Crystal & Symmetry & Case & observed & Method & Result \\
\hline
La$_2$O$_4$ & #12 & - & - & r²SCAN & ρ$_{calc}$ 6.10 g/cm³; E$_{hull}$ (compound itself excluded from the hull) -67 meV per atom; cohesion energy 6.35 eV/atom \\
paratellurite (TeO$_2$) & - & - & density = 6 g/cm³ (paratellurite, 293 K), cohesive energy = 241.8 kcal/mol, or 3.495 eV per atom & r²SCAN & ρ$_{calc}$ 5.86 g/cm³; E$_{hull}$ (compound itself excluded from the hull) -63 meV per atom; cohesion energy 3.71 eV/atom \\
InMg$_2$AgO$_4$ & #164 & - & - & r²SCAN & ρ$_{calc}$ 5.26 g/cm³; E$_{hull}$ (compound itself excluded from the hull) 38 meV per atom; cohesion energy 4.58 eV/atom \\
Ni$_{18}$SiSb$_{17}$ & #8 & - & - & r²SCAN & ρ$_{calc}$ 8.53 g/cm³; E$_{hull}$ (compound itself excluded from the hull) 84 meV per atom; cohesion energy 3.85 eV/atom; N(E$_F$) 0.48 per eV per atom \\
Hf8Os7Au & Pm-3m & no spin & - & r²SCAN & ρ$_{calc}$ 17.69 g/cm³; cohesion energy 7.64 eV/atom; N(E$_F$) 0.323 per eV per atom \\
TaTi$_2$CN$_2$ & #139 & - & - & r²SCAN & ρ$_{calc}$ 8.68 g/cm³; E$_{hull}$ (compound itself excluded from the hull) 41 meV per atom; cohesion energy 7.24 eV/atom; N(E$_F$) 0.34 per eV per atom \\
GeSe & #9 & - & GeSe (orthorhombic, Pnma): density = 5.56 g/cm³ & optB86b-vdW & ρ$_{calc}$ 5.26 g/cm³; E$_{hull}$ (compound itself excluded from the hull) 24 meV per atom \\
Nb$_{20}$Sc$_4$S$_{41}$ & #160 & - & - & r²SCAN+rVV10 & ρ$_{calc}$ 4.35 g/cm³; E$_{hull}$ (compound itself excluded from the hull) 26 meV per atom; cohesion energy 5.72 eV/atom; N(E$_F$) 0.38 per eV per atom \\
AlPtSc & #74 & - & - & r²SCAN & ρ$_{calc}$ 8.74 g/cm³; E$_{hull}$ (compound itself excluded from the hull) 107 meV per atom; cohesion energy 5.56 eV/atom; N(E$_F$) 0.56 per eV per atom \\
Rh$_3$Gd & #166 & - & - & r²SCAN & ρ$_{calc}$ 11.20 g/cm³; E$_{hull}$ (compound itself excluded from the hull) 5 meV per atom; cohesion energy 5.64 eV/atom; N(E$_F$) 0.92 per eV per atom \\
In$_4$Bi$_2$S$_9$ & #11 & - & - & r²SCAN+rVV10 & ρ$_{calc}$ 5.50 g/cm³; E$_{hull}$ (compound itself excluded from the hull) 4 meV per atom; cohesion energy 3.56 eV/atom \\
Er2O2Se & P-3m1 & - & - & r²SCAN & ρ$_{calc}$ 8.91 g/cm³; E$_{hull}$ (compound itself excluded from the hull) -87 meV per atom \\